Crystal; Space group; Case; Functional; Remark; Result; experimental value
HgSbSe3; -; sheet; PBEsol+D3; -; electron effective mass m* 0.14 m0; -
GaIn3N3As; Pm; -; DFT-LDA; doubtful: it includes the strain energy of another functional's geometry; formation enthalpy -0.05 eV per atom; -
Sb4Se5S; -; two-dimensional structure; DFT (PBEsol); -; formation enthalpy -0.22 eV per atom; -
ZnMg2O3; C2/m; neutral Va_Zn, periodic cell with 36 atoms; DFT (PBE); -; "total spin moment per cell 2 μB; highest spin magnetic moment among all atomic sites 0.150 μB"; -
MgO; P42/mnm; neutral Va_O, periodic cell with 32 atoms; DFT (PBEsol); -; "mean radial shift ⟨Δr⟩ of the defect's first neighbours (negative if inward) 0.010 angstrom; largest displacement magnitude among host-lattice atoms 0.049 angstrom"; -
TiZrSi4; F222; Hf_Zr, 1 in every 6 substituted; PET-OMat-S (machine-learned potential); -; energy of substitution 0.17 eV; -
SnGeS2; Cm; (010) face, 4.0 Å thick layer; DFT (PBE); -; VBM depth below vacuum 4.91 eV; -
Al3GaP3As; Pmm2; neutral Va_P (site 3 of 3), 32-atom cell, μi = μi(pure element); PBEsol+D3(BJ); doubtful: it includes the strain energy of another functional's geometry; defect formation enthalpy ΔHf 4.11 eV; -
Mg2Sn2As3; R3m; (11-20) surface, 4.0 Å film; DFT-LDA; doubtful: it includes the strain energy of another functional's geometry; surface energy per unit area 0.56 J m-2; -
AlCdSrSi2; P3m1; (11-20) face, 8.6 Å thick layer; PET-OMat-S (machine-learned potential); -; surface energy per unit area 0.63 J m-2; -
Y2C2IBr; -; sheet; DFT (PBE); -; DOS within ~0.4 eV of EF 0.239 states/eV per atom; -
SiGe; Pmc21; neutral Va_Si (next to 3 Ge and 1 Si), 24-site supercell, μ_Ge at the Ge-rich limit; DFT (PBE); -; defect formation enthalpy ΔHf 2.66 eV; -
Y2OTe2; P-6m2; (11-20) face, 6.0 Å thick layer; HSE06@PBE; -; VBM depth below vacuum 4.73 eV; -
FeScO3; R32; -; MACE-MPA-0 (machine-learned potential); not the ground state; "elastic stiffness coefficient c44 66.63 GPa; highest zone-center phonon frequency of the computed cell 596.0 cm-1; isotropic Poisson ratio (VRH) 0.325; speed of sound (longitudinal, polycrystalline) 7.797 km/s; polycrystalline shear wave velocity 3.968 km/s; Debye temperature (elastic) 588.3 K"; -
InMnNi2; Fm-3m; -; PW91; -; magnetization M 1.06 μ_B/atom; saturation moment per atom 1.11 μB (L2_1)
BP; -; two-dimensional structure; SCAN; -; CBM depth below vacuum 4.15 eV; -
LaCsAsCl; R3m; S_Cl, 1 in every 7 substituted; DFT (PBEsol); doubtful; "total spin moment per cell 0.000 μB; highest spin magnetic moment among all atomic sites 0.000 μB"; -
TeSe; C2; (100) face, 11.1 Å thick layer; MS2; -; work function φ 5.27 eV; -
TaNbC; P3m1; neutral Nb vacancy, 27-atom cell, from the pure elements; PET-OMat-S (machine-learned potential); -; defect formation enthalpy ΔHf 4.20 eV; -
GaCuSSe; Cc; (010) face, 3.9 Å thick layer; r2SCAN meta-GGA; -; calculated energy band gap 2.26 eV; bulk GaCuSSe (I-42d): optical gap 1.92 eV (temperature not clearly stated, probably 77 K, absorption)
BiLaS3; P3m1; (11-20) face, 4.6 Å thick layer; HSE06@PBE; -; VBM depth below vacuum 6.00 eV; -
Mg2SnGeO6; Cm; -; rigid-ion Morse (force field); -; bulk modulus B 125 GPa; -
AlInCdO4; R3m; -; DFT (PBE); -; atomic volume 12.6 Å³ per atom; -
VCa3CAs2; P-6m2; neutral As_C, 28-atom cell, μi = μi(pure element); DFT (PBE); -; defect formation enthalpy ΔHf -2.35 eV; -